{"compound": "wurtzite AlN", "space_group": "P63mc, No. 186", "system": "Be–Y complex (Be_Al–Y_Al), charge 0, spin 1/2, about C1 symmetry, nucleus: Al with 4 N at 1.85 to 1.92 Å, 1.92 Å from the atom with the most spin", "method": "DD-PBE0 on HSE06 geometries", "e²qQ/h of ²⁷Al [MHz]": -5.79, "site spin magnetisation (Voronoi-cell integration) [electrons]": -0.002}